First-principles data

Task: estimate the HSE06 result for trigonal Al3B5N5As3 (P3m1, #156) (remark: doubtful: it includes the strain energy of another functional's geometry).
Answer: formation energy from the elements -0.3 eV/atom

Task: estimate the PET-OMat-S (machine-learned potential) result for tetragonal Ba2Mg4Cu2ZnCd (P4mm, #99).
Answer: formation energy from the elements -0.1 eV/atom

Q: What does HSE06 give for trigonal HfNbS2Te2 (P3m1, #156) (remark: doubtful: it includes the strain energy of another functional's geometry)?
A: The formation energy from the elements is -1.0 eV/atom.

Task: estimate the r²SCAN result for monoclinic Mg2Sc2MnS6 (C2/m, #12).
Answer: formation energy from the elements -1.8 eV/atom

Q: What does PBEsol give for monoclinic CdHgZn2S3Se (Cm, #8)?
A: The formation energy from the elements is -0.6 eV/atom.

Q: What does rMS-RPBEl give for rhombohedral Cu2S3 (R-3m, #166) (remark: doubtful: it includes the strain energy of another functional's geometry)?
A: The formation energy from the elements is 0.3 eV/atom.

Q: What does r²SCAN give for Ca2Pd3Ga (R-3m)?
A: The formation energy from the elements is -0.8 eV/atom.

Q: What does PBEsol give for TiCo3Ni5 (Imm2)?
A: The formation energy from the elements is -0.1 eV/atom.

Q: What does SevenNet-l3i5 (machine-learned potential) give for Ta5WRu6 (Immm)?
A: The formation energy from the elements is -0.3 eV/atom.

Task: estimate the LDA result for tetragonal Au3BiSe4 (I-42m, #121).
Answer: formation energy from the elements 0.1 eV/atom

Q: What does TM give for trigonal Cr4Cd2CAs (P-3m1, #164) (remark: not the ground state; doubtful: it includes the strain energy of another functional's geometry)?
A: The formation energy from the elements is 0.3 eV/atom.

Task: estimate the PBEsol result for UCu2Si2 (P4/nmm).
Answer: formation energy from the elements -0.2 eV/atom